Simulation summary

## C4H14F5InN2 in Ibam
r2SCAN+rVV10 results
bulk modulus: 33 GPa

## Zr3CoAl2C in Fd-3m
r²SCAN results
bulk modulus: 160 GPa

## BaCo2O4 in Pmmn
r2SCAN+U results
bulk modulus: 149 GPa

## ScIr3Al2 in P4/mmm
r²SCAN results
bulk modulus: 222 GPa

## Sc3PdAl3Ge2 in P-62m
r²SCAN results
bulk modulus: 109 GPa

## SrMoO3 in P4/mmm
r2SCAN+U results
bulk modulus: 183 GPa

## La2NiPdGe4 in Amm2
r²SCAN results
bulk modulus: 98 GPa

## Cr5Se8 in C2/m
r²SCAN results
bulk modulus: 58 GPa

## FeNiRhCu in F-43m
r²SCAN results
bulk modulus: 205 GPa

## Ba2AgBi in Fm-3m
r2SCAN+rVV10 results
bulk modulus: 31 GPa

## Sc4NS2 in Cmmm
r²SCAN results
bulk modulus: 97 GPa

## BaNiIrO6 in P312
r2SCAN+U results
bulk modulus: 105 GPa

## Ti3TaNi2 in P4/mmm
r²SCAN results
bulk modulus: 162 GPa

## Mn2HfS4 in P4122
r²SCAN results
bulk modulus: 72 GPa

## RuPt3 in P4/nmm
r²SCAN results
bulk modulus: 286 GPa

## MgGa2Te2Se2 in P1
r2SCAN+rVV10 results
bulk modulus: 35 GPa